{"compound": "LiCuI2", "space_group": "P4/mmm, no. 123", "method": "SevenNet-l3i5 (machine-learned potential)", "bulk modulus B_0 [GPa]": 34}
{"compound": "PbSe", "space_group": "Fm-3m, no. 225", "system": "lattice parameters set to PbS values", "method": "DFT (PBEsol)", "bulk modulus B_0 [GPa]": 82, "experiment": "unstrained PbSe (cubic, Fm-3m): bulk modulus 47.7 GPa (from elastic constants)"}
{"compound": "SiSn", "space_group": "P3m1, no. 156", "method": "GFN1-xTB (tight binding)", "bulk modulus B_0 [GPa]": 60}
{"compound": "BAl4As3Sb2", "space_group": "R3m", "method": "PET-OMat-S (machine-learned potential)", "bulk modulus B_0 [GPa]": 60}
{"compound": "ZrMo3N4", "space_group": "P-3m1, no. 164", "method": "PET-OMAD-S (machine-learned potential)", "bulk modulus B_0 [GPa]": 315}
{"compound": "MgHg2STe2", "space_group": "P3m1, no. 156", "method": "DFT (PBEsol)", "bulk modulus B_0 [GPa]": 43}
{"compound": "Na", "space_group": "Im-3m", "method": "DFT (PBE)", "bulk modulus B_0 [GPa]": 8, "experiment": "bulk modulus 6.8 GPa (isothermal)"}
{"compound": "CuIrAl", "space_group": "Pmmm, no. 47", "method": "DFT (PBE)", "bulk modulus B_0 [GPa]": 145}
{"compound": "Mn2SiO4", "space_group": "Fd-3m, no. 227", "method": "PET-OMat-S (machine-learned potential)", "remark": "not the ground state", "bulk modulus B_0 [GPa]": 161, "experiment": "Mn2SiO4 (olivine, Pnma): bulk modulus 128.8 GPa (single crystal, 298 K, adiabatic, Hill average of single-crystal constants, resonance)"}
{"compound": "Ti4PtPd3Si8", "space_group": "Pm, no. 6", "method": "PET-MAD-S 1.6 (machine-learned potential)", "bulk modulus B_0 [GPa]": 132}
{"compound": "Zr3CN2", "space_group": "C2/m, no. 12", "method": "MACE-MPA-0 (machine-learned potential)", "bulk modulus B_0 [GPa]": 253}
{"compound": "ZnSnBi2", "space_group": "R3m, no. 160", "method": "PET-MAD-S 1.6 (machine-learned potential)", "bulk modulus B_0 [GPa]": 37}
{"compound": "TiCoCu", "space_group": "Imma, no. 74", "method": "EAM (force field)", "bulk modulus B_0 [GPa]": 142}
{"compound": "Li", "space_group": "Im-3m, no. 229", "system": "relaxed from bcc", "method": "PET-OMat-S (machine-learned potential)", "bulk modulus B_0 [GPa]": 13, "experiment": "bulk modulus 11.6 GPa (isothermal)"}
{"compound": "TaW3Si3Ge", "space_group": "Pmm2, no. 25", "method": "PET-MAD-S 1.6 (machine-learned potential)", "bulk modulus B_0 [GPa]": 196}
{"compound": "MnFeSb", "space_group": "P4/nmm", "method": "PET-OMat-S (machine-learned potential)", "bulk modulus B_0 [GPa]": 87}